magnesium niobium nitride (Mg5Nb3N8) (space group R-3m) / r2SCAN / Nb–N nearest-neighbor distance: 2.12 Å / Mg–N nearest-neighbor distance: 2.18 Å
barium zinc indium germanide (Ba2Zn3InGe4) (space group P-4m2) / r2SCAN / compression modulus: 58 GPa